Compound; Space group; Case; Theory; Remark; Result
CsCl-type YbIr; -; -; hybrid DFT (HSE06); doubtful; mean density of states in a window of roughly ±0.2 eV centred on EF 1.556 states/eV per atom
Mo4SSe5Te2; P3m1; neutral Mo vacancy (site 4 of 4), 36-atom cell; HSEsol; doubtful; "total magnetization of the cell 0.444 μ_B; largest atomic spin magnetic moment 0.171 μ_B"
TiAgAl2 (100) surface; I-4m2; thickness t = 5.8 Å; hybrid DFT (HSE06); doubtful: it includes the strain energy of another functional's geometry; surface energy σ 1.65 J/m²
Zr3Ti3SiAs2; P-62m; -; MACE-MPA-0 (machine-learned potential); without LO-TO splitting; highest-frequency Γ mode without LO–TO splitting 403 1/cm
BaNiRuGe2; I-4m2; -; HSE03; -; calculated band-gap energy 0.00 eV
Sr2NiSbO6; Fm-3m; -; DFT-PBEsol; -; atomic volume 11.9 A^3/atom
Nb2NiGe2; C2/m; -; DFT (r2SCAN); -; atomic volume 15.1 A^3/atom
Ti3Sn; Pm-3m; Lu substituting for Sn, 1 in 8; DFT (r2SCAN); -; ΔE_sub 2.32 eV
MoV3S8; P1; -; optPBE-vdW; -; "mean density of states in a window of roughly ±0.4 eV centred on EF 0.490 states/eV per atom; spin polarization near EF -17.79 %; largest atomic spin magnetic moment 0.854 μ_B"
Au5Cu4Ga2 (100) surface; C2/m; thickness t = 4.3 Å; DFT-PBEsol; doubtful; mean density of states in a window of roughly ±0.2 eV centred on EF 0.300 states/eV per atom
La2RuPd; Fm-3m; neutral Pd_{La}, 32-atom supercell; TM; -; mean density of states in a window of roughly ±0.4 eV centred on EF 0.666 states/eV per atom
FeCo2Ni4 (11-20) surface; R3m; thickness t = 3.7 Å; DFT (r2SCAN); -; work function 4.18 eV